Simulation summary

bare TaN(100) (cubic, distorted), inhibitor layer of acetic acid (bound by AcOH → C2H3O2* + ½ H2), 1.54 nm² cell; r²SCAN+rVV10 (remark: this method missed its lab check on layers' densities and losses; its electronic state is in doubt; r2SCAN+rVV10's magnetism here may be an artefact); ΔE per molecule added, θ = 0 → 0.6 nm⁻² -3.33 eV
hydroxylated monoclinic HfO2(-111) slab with a terminal OH density of 2.3 nm⁻² and a bridging OH density of 2.3 nm⁻², inhibitor layer of (dimethylamino)trimethylsilane (bound by SiMe3(NMe2) + H* → SiC3H9* + C2H7N), 1.31 nm² cell; ωB97M-V//r²SCAN+rVV10 (remark: r2SCAN+rVV10 missed its lab check on layers' densities and losses); ΔE per molecule added, θ = 0 → 0.8 nm⁻² -1.12 eV
OH-terminated wz-CoO(0001), 5.7 bridge-bonded OH per nm², a model for cobalt's native oxide, inhibitor layer of bis(dimethylamino)dimethylsilane (bound by SiMe2(NMe2)2 + H* → SiC4H12N* + C2H7N), 1.40 nm² cell; rev-vdW-DF2//r²SCAN+rVV10 (remark: r2SCAN+rVV10 missed its lab check on layers' densities and losses; this form may be reached only by further steps; this method nearly closes the oxide's gap); ΔE per molecule added, θ = 0 → 0.7 nm⁻² -1.02 eV
GaN(0001), with OH on three in four of the top Ga atoms and H2O on the rest, inhibitor layer of aniline (bound by aniline + OH* → C6H6N* + H2O), 1.05 nm² cell; rev-vdW-DF2//r²SCAN+rVV10 (remark: r2SCAN+rVV10 missed its lab check on layers' densities and losses; sensitive to the site; some protons have moved; the slab has a lower form; this layer may not form); ΔE per molecule added, θ = 0 → 1 nm⁻² 0.11 eV
H/O/TiN(111) with a full O layer on the next-layer N sites and an H:O ratio of 1:3, H sitting on O, inhibitor layer of 3-hexyne (bound by hexyne + H* → C6H11*), 1.62 nm² cell; r²SCAN+rVV10 (remark: this method missed its lab check on layers' densities and losses); ΔE per molecule added, θ = 0 → 0.6 nm⁻² -1.43 eV
methylated a-SiO2 (SiOCH model) with 2.8 Si-CH3 and 1.4 OH per nm², inhibitor layer of phenylphosphonic acid (bound by PhPO3H2 + OH* → PC6H6O3* + H2O), 1.45 nm² cell; ωB97M-V//r²SCAN+rVV10 (remark: r2SCAN+rVV10 missed its lab check on layers' densities and losses; another form might fill its gaps; one patch of a glass that a learned potential made; the slab may have a lower form); ΔE per molecule added, θ = 0 → 0.7 nm⁻² -0.56 eV
bare Rh(111), inhibitor layer of aniline (bound by aniline → C6H6N* + ½ H2), 0.99 nm² cell; rev-vdW-DF2//r²SCAN+rVV10 (remark: r2SCAN+rVV10 missed its lab check on layers' densities and losses; its electronic state is in doubt); ΔE per molecule added, θ = 0 → 1 nm⁻² -2.06 eV
bare Mo(110) surface, inhibitor layer of pinacolborane (bound by HBpin → BC6H12O2* + ½ H2), 1.54 nm² cell; rev-vdW-DF2//r²SCAN+rVV10 (remark: r2SCAN+rVV10 missed its lab check on layers' densities and losses); ΔE per molecule added, θ = 0 → 0.7 nm⁻² -1.33 eV
bare Ru(0001), inhibitor layer of benzenethiol (bound by PhSH → C6H5S* + ½ H2), 1.57 nm² cell; RPBE//r²SCAN+rVV10 (remark: r2SCAN+rVV10 missed its lab check on layers' densities and losses); ΔE per molecule added, θ = 0 → 0.6 nm⁻² -1.99 eV
clean (111) face of CoSi2 exposing a Si-Co-Si triple layer, inhibitor layer of aniline (bound by aniline → C6H6N* + H*), 1.10 nm² cell; optB88-vdW//r²SCAN+rVV10 (remark: r2SCAN+rVV10 missed its lab check on layers' densities and losses); ΔE per molecule added, θ = 0 → 0.9 nm⁻² -1.46 eV
bare Ta(110), inhibitor layer of butanethiol (bound by BuSH → C4H9S* + ½ H2), 1.23 nm² cell; r²SCAN+rVV10 (remark: this method missed its lab check on layers' densities and losses); ΔE per molecule added, θ = 0 → 0.8 nm⁻² -3.69 eV
bare Pt(111) surface, inhibitor layer of butylphosphonic acid (bound by BuPO3H2 → PC4H10O3* + ½ H2), 1.67 nm² cell; optB88-vdW//r²SCAN+rVV10 (remark: r2SCAN+rVV10 missed its lab check on layers' densities and losses; this form may be reached only by further steps); ΔE per molecule added, θ = 0 → 0.6 nm⁻² -0.89 eV